{"compound": "Ga₄Al₃P₄As₃", "space_group": "Imm2, orthorhombic", "system": "neutral point defect V_Ga (site 3 of 4), 28-atom simulation cell, with respect to the elemental phases", "method": "HSE06", "remark": "doubtful: it includes the strain energy of another functional's geometry", "defect formation energy [eV]": 4.66}
{"compound": "Sc₂Ru₄GaAl intermetallic", "space_group": "P4/mmm, tetragonal", "system": "neutral point defect Ga_Al, 32-atom simulation cell, with respect to the elemental phases", "method": "PET-OMat-S (machine-learned potential)", "defect formation energy [eV]": 0.56}